## AlAs2Ga2P (Imm2)
DFT-LDA results
E_form: -0.40 eV/atom

## AgAu4PdSn2 (R3m)
DFT (PBEsol) results
E_form: -0.13 eV/atom

## 2H-SiC (P63mc), started as wurtzite
r2SCAN meta-GGA results
remark: doubtful: it includes the strain energy of another functional's geometry
E_form: -0.36 eV/atom
experimental value: SiC (phase not stated): formation enthalpy = -15 kcal/mol (298 K)

## ordered Hf0.5Ti0.5Se2 (Pc)
DFT (PBEsol) results
E_form: -1.05 eV/atom

## HfO8SiTi2 (Pmmm)
r2SCAN meta-GGA results
E_form: -3.23 eV/atom

## Co2IrNi (P3m1)
DFT (PBEsol) results
remark: doubtful: it includes the strain energy of another functional's geometry
E_form: 0.08 eV/atom

## FeMn7Ni8 (Fmmm)
MACE-MPA-0 (machine-learned potential) results
remark: doubtful: it relaxed to a cell whose proportions differ from the given one's by over 8%
E_form: -0.04 eV/atom

## ordered Zn0.5Cd0.5CO3 (R-3)
DFT (PBEsol) results
E_form: -1.45 eV/atom

## CuLiMn4S8 (F-43m)
DFT (PBE) results
E_form: -0.66 eV/atom

## ordered LiTa0.5Nb0.5O3 (P4/mmm)
r2SCAN meta-GGA results
remark: doubtful: it includes the strain energy of another functional's geometry
E_form: -2.66 eV/atom

## SrAl2SnO6 (P4/mmm)
DFT-LDA results
remark: doubtful: it includes the strain energy of another functional's geometry
E_form: -2.62 eV/atom

## Al2CTe (R3m)
r2SCAN meta-GGA results
E_form: -0.06 eV/atom